Formula	Case	Functional	Remark	Segregation energy from a substitutional site in bulk CuAl2 (negative if bound) (most stable site) [eV]
W substituting for Al at the (112)[1-10] symmetric tilt grain boundary in θ-CuAl2	one solute atom per 0.83 nm²	RPBE	not checked against measurements	-0.61